Crystal & Space group & Method & Remark & Magnetic moment per atom [Bohr magnetons per atom] \\
\hline
Mn₂Zn₂C & P-3m1 & DFT-r2SCAN & - & 1.0 \\
ScAg₃Sb₂ & P-3m1 & r2SCAN+rVV10 & - & 0.0 \\
KSrFe3O6 & C2221 & DFT-r2SCAN & - & 0.0 \\
NaCa₅Ni₄O₁₂ & C2 & r2SCAN+U & - & 0.2 \\
Nb₅Ru₄B & Pm & DFT-r2SCAN & - & 0.0 \\
Sc₂MnAlBi & P1 & r2SCAN+rVV10 & - & 0.0 \\
Cu5Se3 & Pmmn & HSE06+D3 & - & 0.0 \\
RbAgFeF₆ & Pnma & r2SCAN+U & - & 0.0 \\
LaAuRuO₄ & P2₁/m & DFT-r2SCAN & - & 0.0 \\
Lu2Ta5V3Fe20 & I-4m2 & DFT-PBEsol & - & 0.7 \\
CoAl₂Se₄ & I-4 & r2SCAN+rVV10 & - & 0.0 \\
Cu2RuS3 & Pmmn & r2SCAN+rVV10 & the magnetic order is undecided & 0.1 \\
MgVCrCuZnSn & Cmcm & DFT-r2SCAN & - & 0.0 \\
SrMo2O5 & R3m & DFT-r2SCAN & - & 0.0 \\
AgRuF₄ & P2₁/c & LAK & the magnetic order is undecided & 0.2 \\
Cs₂Cd₃S₆ & C2/c & r2SCAN+rVV10 & - & 0.0 \\